Compound	Space group	Functional	Calculated largest gap near EF [eV]	Calculated HOMO-LUMO energy gap ΔEHL [eV]	measured
1T-SnSe2	P-3m1	rev-vdW-DF2	0.297	0.297	band gap 0.97 eV (trigonal)